Computed values

Compound, Space group, Case, Functional, Result, lab value
C2NTaZr2, I4/mmm, -, DFT-PBEsol, ΔE_f -1.1 eV/atom, -
BeMg3STe3, Cm, -, PET-OMat-S (machine-learned potential), cell volume per atom 28 Å³/atom, -
beta-cristobalite SiO2, I-42d, -, hybrid DFT (HSE06), calculated E_gap 7.6 eV, SiO2 (amorphous): band gap 8.9 eV (approximate)
P4Pb3, P-43m, -, PET-OMAD-S (machine-learned potential), polycrystalline longitudinal sound velocity 2.363 km s⁻¹; v_t (polycrystal) 1.402 km s⁻¹; θ_D from elastic constants 156.4 K, -
BeHg4Te5, I-4, -, PET-OMat-S (machine-learned potential), cell volume per atom 33 Å³/atom, -
B20 AlPt, P213, "biaxial ε_∥ = -0.8%, (111) plane", DFT-PBEsol, lowest zone-centre optic mode frequency (negative when imaginary) 100.8 cm⁻¹, -
thallium bismuth sulfide, R3m, -, hybrid DFT (HSE06), calculated E_gap 1.1 eV, TlBiS2 (R-3m): band gap 0.4 eV
C3Lu4, I-43d, at the lattice parameters of Sc4C3, hybrid DFT (HSE06), calculated E_gap 0.6 eV, -
barium zirconate, R-3c, -, HSE06+BSE, E_b (lowest direct exciton) 0.442 eV; index of refraction at 589 nm (excitons included) 2.241, -
1T-tantalum diselenide, -, under uniaxial strain of +0.8% in the [11-20] direction, rVV10, lowest zone-centre optic mode frequency (negative when imaginary) 136.6 cm⁻¹, -
GeI6Sr2, R-3m, -, rVV10, ΔE_f -1.6 eV/atom, -
KO3Ru, P21/m, -, PBEsol+SOC, DOS near E_F (about ±0.2 eV) 0.584 states/eV per atom; max. atomic spin moment m_s 0.557 μB; max. abs. orbital moment on a single atom 0.020 μB, -